{"formula": "O_i near the SiO2/Si3N4 interface", "case": "within amorphous Si3N4, 1.5 Å off interface 2, attached to 3 Si in charge state q = +2, to 2 Si in charge state q = -2", "xc": "HSE06", "remark": "one site in one model; the defect moves or rebonds away from this site; its depth differs with its charge; this method missed its lab check; includes rebonding", "mass-weighted displacement ΔQ between the charge states (0/-2) [amu^½ Å]": 16.2}
{"formula": "uncovered (111) face of iridium", "case": "band of the antisymmetric Si-C stretch of CH3 bonded to Si (mixed with the rock of CH3 bonded to Si; 2 modes per cell) at the reacting site after the step SiHMe3 → SiMe3* + H*, 1.0 nm² surface cell", "xc": "rev-vdW-DF2", "remark": "not checked against measurements; the product may have lower forms", "infrared intensity (per cell, field normal to the surface) [km/mol]": 0.0}
{"formula": "substitutional W on Ru sites at the Σ3 (111)[1-10] STGB in CsCl-structured RuAl", "case": "1.62 solutes per nm² of boundary", "xc": "LAK + Landauer transport", "remark": "the same calculation in r2SCAN missed its lab check on pure metals' clean boundaries; may not be converged", "specific resistance added to the clean boundary's [fΩ m²]": 0.13, "specific resistance [fΩ m²]": 1.66, "mean electron reflection probability [%]": 69.7, "Landauer conductance per area [×10¹⁵ S/m²]": 0.4195}
{"formula": "gas-phase dissociative electron attachment e⁻ + TiCl3(dmae) → TiCl2(dmae) + Cl⁻", "case": "dmae: 2-dimethylaminoethoxo", "xc": "B2GP-PLYP-D3(BJ)//ωB97X-D3(BJ)", "remark": "not checked against measurements", "thermochemical threshold energy at 0 K [eV]": 0.16}